Simulation summary

PBEsol run on Al2BP2As [P3m1], +1% biaxial strain in the (0001) plane, other dimensions held finished: energy relative to the unstrained cell = 2.398 meV/atom, mean in-plane stress, positive in tension = 2.101 GPa
PET-MAD-S 1.6+D3(BJ) (machine-learned potential) run on trigonal zirconium tin platinum sulfide ZrSnPtS₆ [P3m1, trigonal], +2.25% shear strain between [11-20] and [1-100] finished: energy relative to the unstrained cell = 1.857 meV/atom, shear stress = 1.251 GPa
SCAN+rVV10 run on rhombohedral ordered Mg₀.₅Hg₀.₅O [R3̄m, rhombohedral], +2% uniaxial strain along [1-100], other dimensions held finished: energy relative to the unstrained cell = 2.175 meV/atom, uniaxial stress, positive in tension = 3.032 GPa
r²SCAN run on rhombohedral zinc(II) selenide [R3m, rhombohedral], +2% biaxial strain in the (0001) plane finished: energy relative to the unstrained cell = 7.363 meV/atom, mean in-plane stress, positive in tension = 2.518 GPa
PET-OMat-S (machine-learned potential) run on HfAu4 [I4/m], +1% uniaxial strain along [001], other dimensions held finished: energy relative to the unstrained cell = 1.012 meV/atom, uniaxial stress, positive in tension = 1.762 GPa
r²SCAN run on orthorhombic ZnAg₂SiS₄ [Pmn2₁, orthorhombic], -1% biaxial strain in the (001) plane finished: energy relative to the unstrained cell = 1.433 meV/atom, mean in-plane stress, positive in tension = -1.116 GPa
N12 run on InAlPAs [R3m], +1% biaxial strain in the (0001) plane, other dimensions held finished: energy relative to the unstrained cell = 2.467 meV/atom, mean in-plane stress, positive in tension = 1.707 GPa
PBEsol+D3(BJ) run on rhombohedral beryllium zinc telluride BeZnTe₂ [R3m, rhombohedral], -1.2% biaxial strain in the (0001) plane finished: energy relative to the unstrained cell = 2.997 meV/atom, mean in-plane stress, positive in tension = -1.543 GPa
SevenNet-l3i5 (machine-learned potential) run on tetragonal B₂NP [I4̄2d, tetragonal], -2.4% biaxial strain in the (001) plane finished: energy relative to the unstrained cell = 13.24 meV/atom, mean in-plane stress, positive in tension = -10.55 GPa
r²SCAN+D3(BJ) run on tetragonal silver mercury indium selenide AgHg₂InSe₄ [I4̄2m, tetragonal], -3% biaxial strain in the (001) plane finished: energy relative to the unstrained cell = 5.913 meV/atom, mean in-plane stress, positive in tension = -1.143 GPa
GFN1-xTB (tight binding) run on trigonal tin silicide SnSi₂ [P3m1, trigonal], +2.4% biaxial strain in the (0001) plane finished: energy relative to the unstrained cell = 10.55 meV/atom, mean in-plane stress, positive in tension = 2.660 GPa
LDA run on monoclinic magnesium lead tin selenide MgPbSn₄Se₆ [P2/m, monoclinic], +2.4% shear strain between [001] and [010] finished: energy relative to the unstrained cell = 2.136 meV/atom, shear stress = 1.133 GPa
PBEsol run on 4H-elemental silver, +2% biaxial strain in the (0001) plane (remark: doubtful) finished: energy relative to the unstrained cell = 7.678 meV/atom
r²SCAN run on monoclinic ordered Ba₀.₂₅Sr₀.₅Ca₀.₂₅Te [P2/m, monoclinic], +1% biaxial strain in the (100) plane, other dimensions held finished: energy relative to the unstrained cell = 1.858 meV/atom, mean in-plane stress, positive in tension = 0.766 GPa
WC run on 2H-carborundum [P6₃mc, hexagonal], +0.8% biaxial strain in the (11-20) plane finished: energy relative to the unstrained cell = 2.289 meV/atom, mean in-plane stress, positive in tension = 4.278 GPa
SevenNet-0 (machine-learned potential) run on hexagonal close-packed aluminium, -1.6% uniaxial strain along [0001] finished: energy relative to the unstrained cell = 0.682 meV/atom, uniaxial stress, positive in tension = -0.838 GPa